rev-vdW-DF2 run on TaF4 adsorbed on the Si-terminated TaSi2(10-12) surface precovered with 15.7 Si atoms/nm², simulation cell of 1.53 nm² in the surface plane (remark: the surface itself rearranges; the layer rearranges into a lower form than its reference; the layer is metastable) finished: shortest bond from adsorbate Ta to surface Si = 2.77 Å, longest Ta-F bond length within the adsorbate = 1.90 Å